DFT results

| Compound | Symmetry | Method | Formation energy from the elements [eV/atom] |
|---|---|---|---|
| rhombohedral GaAl<sub>6</sub>N<sub>3</sub>As<sub>4</sub> | R3m, no. 160 | PET-MAD-S 1.6 (machine-learned potential) | -0.5 |